crystal; symmetry; measured; method; formation energy [eV/atom]
HgZnF4; P2/c, no. 13; -; r²SCAN; -2.1
Hf4MnCo3; Im-3m, no. 229; -; r2SCAN+rVV10; -0.3
Zn3VO5; P21; -; r2SCAN+U; -1.9
BeF2; P42/mnm; BeF2 (phase not stated): formation enthalpy = -1027 kJ/mol (298 K); r2SCAN0; -3.6
Pd2Ir2S5; Pc, no. 7; -; r2SCAN+rVV10; -0.4
SrW2Ni; I4/mmm, no. 139; -; r²SCAN; 0.3
FeVO4; P21; FeVO4 (P-1): formation enthalpy = -277.72 kcal/mol (298 K); r2SCAN+U; -2.0
NaSr3Nb6W3Te3O36; P-3m1; -; r²SCAN; -2.3
SrMg2O3; Cmcm, no. 63; -; r²SCAN; -2.7
Na15Zr8ClO24; Cm, no. 8; -; HSE; -2.6
NiAs-type CoS; P63/mmc; formation enthalpy = -19.8 kcal/mol (β, 298 K); r2SCAN+rVV10; -0.4
Ni2OH2; Cmm2, no. 35; -; r2SCAN+rVV10; -0.6